Compound & Case & Functional & Distance between the central W and the leaving N [Å] & Magnitude of the imaginary wavenumber [1/cm] & Bond-forming W–O distance [Å] & Angle between the incoming and leaving groups at the reaction center [degrees] \\
\hline
first transition state in the aqueous cleavage of the W-N bond of WO$_2$(OH)-NHWO$_2$OH (a cluster model of the oxidised surface of a nitride of W) by H$_3$PO$_4$ & 3 further explicit waters, etchant at 1 mol/L, a path on which the metal first binds the new group; at this point: W-O forms and H transfer & B3LYP-D4/C-PCM & 2.215 & 48 & 2.781 & 94 \\